Calculated properties

Task: estimate the r2SCAN on r2SCAN+rVV10 geometries result for a surface Mo atom (bonded to 10 Mo, and to Cl of the adsorbate; 0.1 Å above the adsorbate-free surface's top heavy atom; one of 3 alike) beside reacted ClF3 (split into Cl (on Mo) and 3 × F (on Mo)) on clean (110) surface of molybdenum (coverage 0.89 per nm²) (remark: other products may be lower).
Answer: Bader atomic charge q(Mo) in the electronic ground state 0.16 e and Q_Bader of Mo (final state, incl. core-hole charge) -0.27 e